First-principles data

Zn5Pd [Amm2, no. 38] by GGA-PBEsol -> near-Fermi-level density of states (DOS, window half-width ≈ 0.2 eV) 0.264 states/eV per atom
Mo2WTaC4(11-20) surface [P3m1, no. 156], slab thickness = 5.8 Å by GGA-PBEsol -> near-Fermi-level density of states (DOS, window half-width ≈ 0.2 eV) 0.569 states/eV per atom
Al3Ga3Y2(10-11) surface [R-3m, no. 166], slab thickness = 10.4 Å by GGA-PBEsol -> near-Fermi-level density of states (DOS, window half-width ≈ 0.2 eV) 0.439 states/eV per atom
SrRuRhP2 [I-4m2], (100) surface, 5.9 Å film by GGA-PBEsol -> near-Fermi-level density of states (DOS, window half-width ≈ 0.2 eV) 0.704 states/eV per atom
Ga5Cu2Ba(010) surface [Immm, no. 71], slab thickness = 7.1 Å by GGA-PBEsol -> near-Fermi-level density of states (DOS, window half-width ≈ 0.2 eV) 0.387 states/eV per atom
Sn2Si7C(11-20) surface [R3m, no. 160], slab thickness = 3.8 Å by GGA-PBEsol -> near-Fermi-level density of states (DOS, window half-width ≈ 0.2 eV) 0.346 states/eV per atom
TiNbWAl [F-43m], (110) surface, 11.2 Å film by HSE06 -> near-Fermi-level density of states (DOS, window half-width ≈ 0.2 eV) 0.350 states/eV per atom
Ge4C(11-20) surface [R-3m, no. 166], slab thickness = 7.4 Å by GGA-PBEsol -> near-Fermi-level density of states (DOS, window half-width ≈ 0.2 eV) 0.348 states/eV per atom
RuNi3Al4 [P4/mmm], (110) surface, 4.2 Å film by N12 -> near-Fermi-level density of states (DOS, window half-width ≈ 0.2 eV) 0.673 states/eV per atom
Cu4Pt5Mo(110) surface [P4/mmm, no. 123], slab thickness = 7.8 Å by r²SCAN+D3(BJ)-ATM -> near-Fermi-level density of states (DOS, window half-width ≈ 0.2 eV) 0.694 states/eV per atom
GaAg2AuLa4 [R-3m, no. 166] by SG4 -> near-Fermi-level density of states (DOS, window half-width ≈ 0.2 eV) 0.968 states/eV per atom
ZrHfN2 [C2/m, no. 12] by r²SCAN+rVV10 -> near-Fermi-level density of states (DOS, window half-width ≈ 0.2 eV) 0.241 states/eV per atom
WV9(010) surface [P2_1/m, no. 11], slab thickness = 8.4 Å by SOGGA -> near-Fermi-level density of states (DOS, window half-width ≈ 0.2 eV) 1.464 states/eV per atom
Au4AgSn [C2/m] by HSE06 -> near-Fermi-level density of states (DOS, window half-width ≈ 0.2 eV) 0.212 states/eV per atom
α-Sr2VO4 [I4/mmm], (001) surface, 18.9 Å film by rev-vdW-DF2 -> near-Fermi-level density of states (DOS, window half-width ≈ 0.2 eV) 0.362 states/eV per atom, degree of spin polarisation around EF 83.75 %
SnAuPd4(100) surface [C2/m, no. 12], slab thickness = 8.4 Å by r²SCAN -> near-Fermi-level density of states (DOS, window half-width ≈ 0.2 eV) 0.388 states/eV per atom
PdPt5Ge2Si(010) surface [Amm2, no. 38], slab thickness = 22.8 Å by LDA -> near-Fermi-level density of states (DOS, window half-width ≈ 0.2 eV) 0.263 states/eV per atom
Au3Pt, (110) film, roughly 8 Å in thickness, a {100} face of the cubic parent, outermost gold substituted with copper by LDA -> near-Fermi-level density of states (DOS, window half-width ≈ 0.2 eV) 0.463 states/eV per atom
In5Ag4(100) surface [C2/m, no. 12], slab thickness = 10.0 Å by HSE06 (remark: doubtful) -> near-Fermi-level density of states (DOS, window half-width ≈ 0.2 eV) 0.250 states/eV per atom
AgBa5(101) surface [P4/mmm, no. 123], slab thickness = 8.1 Å by HSE06 -> near-Fermi-level density of states (DOS, window half-width ≈ 0.2 eV) 1.558 states/eV per atom
SrAu2AgZn2 [P-3m1], (10-10) surface, 7.7 Å film by HSE06 -> near-Fermi-level density of states (DOS, window half-width ≈ 0.2 eV) 0.309 states/eV per atom
CuAg3 [P4/mmm, no. 123] by r²SCAN+SOC -> near-Fermi-level density of states (DOS, window half-width ≈ 0.2 eV) 0.270 states/eV per atom, Fermi-surface average of vF 10.49 10⁵ m/s
RuTi, (110) film, around 9 angstroms thick, outermost titanium swapped out for tantalum by WC -> near-Fermi-level density of states (DOS, window half-width ≈ 0.2 eV) 0.576 states/eV per atom
Zr2Te [C2/m], (100) surface, 15.2 Å film by LDA -> near-Fermi-level density of states (DOS, window half-width ≈ 0.2 eV) 0.968 states/eV per atom
AgIr3Sc4(11-20) surface [R-3m, no. 166], slab thickness = 6.8 Å by r²SCAN -> near-Fermi-level density of states (DOS, window half-width ≈ 0.2 eV) 0.638 states/eV per atom
CaCuBi [F-43m] by SOGGA -> near-Fermi-level density of states (DOS, window half-width ≈ 0.2 eV) 0.079 states/eV per atom
Nb4TiC4(001) surface [I4/m, no. 87], slab thickness = 8.9 Å by LDA (remark: doubtful) -> near-Fermi-level density of states (DOS, window half-width ≈ 0.2 eV) 0.358 states/eV per atom
In2Ti2N(11-20) surface [R-3m, no. 166], slab thickness = 10.9 Å by GGA-PBEsol -> near-Fermi-level density of states (DOS, window half-width ≈ 0.2 eV) 0.596 states/eV per atom
PtPd8Zn2 [C2/m], (100) surface, 13.4 Å film by r²SCAN -> near-Fermi-level density of states (DOS, window half-width ≈ 0.2 eV) 1.096 states/eV per atom
Ga4NiTi5(110) surface [P4/mmm, no. 123], slab thickness = 7.8 Å by LDA (remark: doubtful) -> near-Fermi-level density of states (DOS, window half-width ≈ 0.2 eV) 1.101 states/eV per atom
Pt3Ca4(10-11) surface [R-3m, no. 166], slab thickness = 8.3 Å by r²SCAN -> near-Fermi-level density of states (DOS, window half-width ≈ 0.2 eV) 0.546 states/eV per atom
Pd8NbTi2(001) surface [C2/m, no. 12], slab thickness = 18.0 Å by r²SCAN -> near-Fermi-level density of states (DOS, window half-width ≈ 0.2 eV) 0.550 states/eV per atom